Simulation summary

compound, symmetry, case, method, remark, top zone-centre optical mode [cm-1]
Al4P2AsSb, Pmm2, at 2 GPa, PBEsol, without LO-TO splitting, 415